At the DFT-HSE06 level, Cu3AgO4 (space group Cmmm) (remark: doubtful: it includes the strain energy of another functional's geometry) shows a ΔH_f of -0.23 eV per atom.

According to DFT-r2SCAN, Cu4SnO5 (space group I4/m) has a ρ_calc of 7.005 g cm⁻³, a mean nearest-neighbour (NN) spacing of 2.046 Å, an a-axis lattice constant of 7.262 Å, a cell length c of 4.071 Å and a ⟨d⟩ from the Cu site to its 6 NNs of 2.265 Å.

At the vdW-DF-cx level, PtPdB (space group #43) (remark: doubtful: it includes the strain energy of another functional's geometry) shows an E − E(Pmn21 ordering) of -9.356 meV atom⁻¹.

According to DFT-r2SCAN, Al3Ni2 (space group #164) (on the lattice of Rh2Al3) has a mean nearest-neighbour (NN) spacing of 2.509 Å and a ⟨d⟩ from the Ni site to its 11 NNs of 2.629 Å.

At the DFT-r2SCAN level, PdNbSe (space group P213) shows a ρ_calc of 8.001 g cm⁻³, a mean nearest-neighbour (NN) spacing of 2.589 Å, an a-axis lattice constant of 6.136 Å and a ⟨d⟩ from the Nb site to its 4 NNs of 2.595 Å.

According to DFT-PBEsol, Nb3W2Ta3 (space group #44) (at 12 GPa) has an electronic DOS in a window of about ±0.2 eV centered on the Fermi energy of 0.959 states/eV per atom.

At the DFT-r2SCAN level, InAs (space group P-6m2) (remark: doubtful) shows a Fermi velocity averaged over the Fermi surface of 9.695 10⁵ m/s.

According to DSH, HgCd2MgTe4 (space group #156) (P3m1 order with 10% unlike pairs) has a calculated band gap of 1.18 eV.

According to DFT-HSE06, Mo5Al2 (space group #12) has a calculated band gap of 0.00 eV.

At the r2SCAN+D3(BJ) level, ScCsH2P2O8 (space group #14) shows a m_h* (harmonic average over directions) of 2.652 m0.

According to DFT-PBEsol, Co21Mn2B6 (space group #225) (-1.5% biaxial strain in the (001) plane) has a mean atomic volume of 9.2 Å³ per atom.

According to DFT-PBEsol, Al6InP2As5 (space group #44) has a ΔH_f of -0.42 eV per atom.

According to r2SCAN+D3(BJ), GaSF (space group Amm2) has a ΔH_f of -1.45 eV per atom.

According to DFT (LDA), NiIrFeTa (space group #47) has a net magnetic moment μ of 0.34 Bohr magnetons per atom.

According to DFT-PBEsol, Sn2In3AlMn6Zr (space group #187) (spins alternating (0001) planes) has a net magnetic moment μ of 0.00 Bohr magnetons per atom.

According to DFT-HSE06, Ta4SrO11 (space group #182) (+2% uniaxial strain along [1-100], other dimensions held) has a calculated band gap of 4.94 eV.